NiSiAsO (space group P4/nmm) | DFT-r2SCAN | mean Bader basin volume (Ni) 11.4 Å³ | mean Bader basin volume (Si) 11.5 Å³ | mean Bader basin volume (As) 20.1 Å³ | mean Bader basin volume (O) 11.8 Å³
Cs3AgF6 (space group I4/mmm) | DFT-r2SCAN | mean Bader basin volume (Cs) 36.2 Å³ | mean Bader basin volume (Ag) 14.0 Å³ | mean Bader basin volume (F) 16.3 Å³
BaGa2Ge2O8 (space group C2/c) | DFT-r2SCAN | mean Bader basin volume (Ba) 26.0 Å³ | mean Bader basin volume (Ga) 9.2 Å³ | mean Bader basin volume (Ge) 8.2 Å³ | mean Bader basin volume (O) 18.0 Å³
Ni2SnSb (space group P-6m2) | DFT-r2SCAN | mean Bader basin volume (Ni) 13.4 Å³ | mean Bader basin volume (Sn) 19.5 Å³ | mean Bader basin volume (Sb) 21.7 Å³
Tl9ThTe6 (space group I4/m) | r²SCAN+rVV10 | mean Bader basin volume (Tl) 29.6 Å³ | mean Bader basin volume (Th) 24.1 Å³ | mean Bader basin volume (Te) 39.2 Å³
SrAlF5 (space group I4/m) | DFT-r2SCAN | mean Bader basin volume (Sr) 16.9 Å³ | mean Bader basin volume (Al) 3.0 Å³ | mean Bader basin volume (F) 13.9 Å³
C6H18CoHgN4S5Sb2 (space group P-1) | r²SCAN+rVV10 | mean Bader basin volume (S) 30.3 Å³
Cs2TaBr5Cl (space group I4mm) | r²SCAN+rVV10 | mean Bader basin volume (Cs) 36.6 Å³ | mean Bader basin volume (Ta) 13.3 Å³ | mean Bader basin volume (Br) 36.4 Å³ | mean Bader basin volume (Cl) 31.9 Å³
SrMnCuAs2 (space group I-4m2) | DFT-r2SCAN | mean Bader basin volume (Sr) 19.6 Å³ | mean Bader basin volume (Mn) 13.1 Å³ | mean Bader basin volume (Cu) 14.6 Å³ | mean Bader basin volume (As) 27.8 Å³
HfPd3 (space group Pm-3m) | DFT-r2SCAN | mean Bader basin volume (Hf) 12.4 Å³ | mean Bader basin volume (Pd) 16.9 Å³
LaPd3Bi3 (space group P63/m) | r²SCAN+rVV10 | mean Bader basin volume (La) 21.9 Å³ | mean Bader basin volume (Pd) 21.1 Å³ | mean Bader basin volume (Bi) 28.4 Å³
Ba2YMg2Bi4 (space group C2/m) | r²SCAN+rVV10 | mean Bader basin volume (Ba) 29.9 Å³ | mean Bader basin volume (Y) 18.3 Å³ | mean Bader basin volume (Mg) 8.0 Å³ | mean Bader basin volume (Bi) 52.0 Å³
TiV2B6 (space group P6/mmm) | DFT-r2SCAN | mean Bader basin volume (Ti) 7.9 Å³ | mean Bader basin volume (V) 8.2 Å³ | mean Bader basin volume (B) 7.9 Å³
Ca2Pd6Zn9 (space group P6/mmm) | DFT-r2SCAN | mean Bader basin volume (Ca) 14.2 Å³ | mean Bader basin volume (Pd) 21.5 Å³ | mean Bader basin volume (Zn) 16.6 Å³
Ca3Mn2Ge3O12 garnet (space group I41/a) | r²SCAN+U | mean Bader basin volume (Ca) 11.2 Å³ | mean Bader basin volume (Mn) 7.8 Å³ | mean Bader basin volume (Ge) 7.9 Å³ | mean Bader basin volume (O) 13.5 Å³
CsH2TeCl8 (space group P-1) | r²SCAN+rVV10 | mean Bader basin volume (Cs) 36.5 Å³ | mean Bader basin volume (H) 3.8 Å³ | mean Bader basin volume (Te) 15.0 Å³ | mean Bader basin volume (Cl) 31.1 Å³
Ba8RhPt2Sn (space group Cmmm) | DFT-r2SCAN | mean Bader basin volume (Ba) 41.7 Å³ | mean Bader basin volume (Rh) 45.1 Å³ | mean Bader basin volume (Pt) 51.0 Å³ | mean Bader basin volume (Sn) 75.0 Å³
YbCo2 (space group Fd-3m) | DFT-r2SCAN | mean Bader basin volume (Yb) 14.5 Å³ | mean Bader basin volume (Co) 15.2 Å³
Ra4SiI4 (space group C2/m) | r²SCAN+rVV10 | mean Bader basin volume (Ra) 36.7 Å³ | mean Bader basin volume (Si) 57.5 Å³ | mean Bader basin volume (I) 53.8 Å³
KLiThBr6 (space group P-31c) | r²SCAN+rVV10 | mean Bader basin volume (K) 22.0 Å³ | mean Bader basin volume (Li) 4.0 Å³ | mean Bader basin volume (Th) 21.3 Å³ | mean Bader basin volume (Br) 42.8 Å³
MgAuZn4 (space group F-43m) | DFT-r2SCAN | mean Bader basin volume (Mg) 6.1 Å³ | mean Bader basin volume (Au) 24.9 Å³ | mean Bader basin volume (Zn) 15.1 Å³
DyRu2Si2 (space group I4/mmm) | DFT-r2SCAN | mean Bader basin volume (Dy) 15.8 Å³ | mean Bader basin volume (Ru) 19.4 Å³ | mean Bader basin volume (Si) 13.9 Å³
Ta2VPt (space group P42/mmc) | DFT-r2SCAN | mean Bader basin volume (Ta) 15.2 Å³ | mean Bader basin volume (V) 11.9 Å³ | mean Bader basin volume (Pt) 23.2 Å³
AuSnP2 (space group C2/m) | DFT-r2SCAN | mean Bader basin volume (Au) 22.5 Å³ | mean Bader basin volume (Sn) 21.7 Å³ | mean Bader basin volume (P) 19.8 Å³
Cs2NaCoH6 (space group P-3m1) | DFT-r2SCAN | mean Bader basin volume (Cs) 42.0 Å³ | mean Bader basin volume (Na) 10.2 Å³ | mean Bader basin volume (Co) 11.5 Å³ | mean Bader basin volume (H) 12.1 Å³
CaSO3 (space group Ama2) | DFT-r2SCAN | mean Bader basin volume (Ca) 12.3 Å³ | mean Bader basin volume (S) 12.1 Å³ | mean Bader basin volume (O) 15.1 Å³
Pt2GaSe3 (space group P-3m1) | r²SCAN+rVV10 | mean Bader basin volume (Pt) 19.5 Å³ | mean Bader basin volume (Ga) 16.6 Å³ | mean Bader basin volume (Se) 21.3 Å³
TlCrF4 (space group C2/c) | r²SCAN+U | mean Bader basin volume (Tl) 26.9 Å³ | mean Bader basin volume (Cr) 7.5 Å³ | mean Bader basin volume (F) 13.3 Å³
Cu2AsSe3 (space group Fdd2) | DFT-r2SCAN | mean Bader basin volume (Cu) 15.0 Å³ | mean Bader basin volume (As) 22.1 Å³ | mean Bader basin volume (Se) 27.2 Å³
SrMg3Si2 (space group C2/m) | DFT-r2SCAN | mean Bader basin volume (Sr) 20.8 Å³ | mean Bader basin volume (Mg) 7.9 Å³ | mean Bader basin volume (Si) 46.2 Å³
Ag3SnAs7 (space group P21/m) | DFT-r2SCAN | mean Bader basin volume (Ag) 21.6 Å³ | mean Bader basin volume (Sn) 22.6 Å³ | mean Bader basin volume (As) 24.2 Å³
Hf3Rh2Sn3 (space group P-62m) | DFT-r2SCAN | mean Bader basin volume (Hf) 14.4 Å³ | mean Bader basin volume (Rh) 21.2 Å³ | mean Bader basin volume (Sn) 24.2 Å³